Computed values

[LDA] tetragonal HfO2:Gd,Ta (P42/nmc, 12.5% Gd and 12.5% Ta relative to all cations), 0 GPa, Hf24Gd4Ta4O64 quasirandom supercell, single configuration (remark: the same calculation in r2SCAN+rVV10 missed its lab check; the tetragonal cell is distorted, and is tetragonal only on average): mean static dielectric constant at fixed strain = 34.3, lowest principal low-frequency permittivity at constant strain, electronic plus ionic = 26.7, second-largest principal static permittivity at constant strain = 37.3, largest principal static relative permittivity ε^S = 38.9
[r²SCAN+rVV10 with PBEsol's Born charges and ε∞] rutile TiO2, (100) film at -3% biaxial strain, space group Pnnm, the ideal rutile cell's axes, single domain at 0 K and fixed strain (remark: this method missed its lab check; undoped rutile TiO2 comes out much too soft): mean static relative permittivity = 153, out-of-plane ε(0) = 194, εs along a = 194, εb(0) = 103, static dielectric constant along c = 162
[HSE06] polar orthorhombic (Pca21) HfO2 with Gd on 12.5% of the cation sites and compensating vacancies on 3.12% of the O sites, 0 GPa, Hf28Gd4O62 quasirandom supercell, single configuration: mean static dielectric constant at fixed strain = 21.9, κ along the long axis a (static, fixed strain) = 19.0, static dielectric constant along b at fixed strain = 22.3, low-frequency dielectric constant along [001], the polar axis, at constant strain = 24.4
[PBEsol] Y,Sc-codoped m-HfO2 (P21/c), 6.25% Y and 6.25% Sc per cation site, compensating V_O on 3.12% of O sites, 0 GPa, Hf28Y2Sc2O62 quasirandom supercell, single configuration: mean static dielectric constant at fixed strain = 17.8, lowest principal low-frequency permittivity at constant strain, electronic plus ionic = 15.4, second-largest principal static permittivity at constant strain = 18.2, largest principal static relative permittivity ε^S = 19.8
[LDA] rutile TiO2 with 1 Ga for Ti and 1 interstitial H in 16 formula units, lowest arrangement found, stress-free, space group P1, the ideal rutile cell's axes a ≤ b, single domain at 0 K and fixed strain (remark: the same calculation in r2SCAN+rVV10 missed its lab check; the rutile cell can't hold a distortion that may lower it; functionals disagree over twofold along one direction; undoped rutile TiO2 comes out much too soft): mean static relative permittivity = 158, εs along a = 108, εb(0) = 135, static dielectric constant along c = 231
[PBEsol] monoclinic (P21/c) ZrO2 with Gd on 3.12% of the cation sites and Nb on 3.12% of the cation sites, stress-free, one quasi-random Zr30GdNbO64 cell: mean static dielectric constant at fixed strain = 21.1, lowest principal low-frequency permittivity at constant strain, electronic plus ionic = 17.1, second-largest principal static permittivity at constant strain = 22.1, largest principal static relative permittivity ε^S = 24.2
[PBEsol] anatase cell of 16 TiO2 units with scandium replacing 1 of the titanium atoms and 1 H in the interstices, lowest arrangement found, stress-free, space group Pm, the ideal anatase cell's axes a ≤ b, single domain at 0 K and fixed strain (remark: the same calculation in r2SCAN+rVV10 missed its lab check): mean static relative permittivity = 51.9, εs along a = 70.0, εb(0) = 58.6, static dielectric constant along c = 27.2
[r²SCAN+rVV10] polar orthorhombic (Pca21) Hf0.5Zr0.5O2 with Sr on 3.12% of the cation sites and compensating vacancies on 1.56% of the O sites, (001) film at -1% biaxial strain, one quasi-random Zr16Hf15SrO63 cell (remark: not checked against measurements): mean static dielectric constant at fixed strain = 22.3, static relative permittivity εr along the film normal at constant strain = 24.3, ε∞ (mean) = 4.85, κ along the long axis a (static, fixed strain) = 19.5, static dielectric constant along b at fixed strain = 23.0, low-frequency dielectric constant along [001], the polar axis, at constant strain = 24.3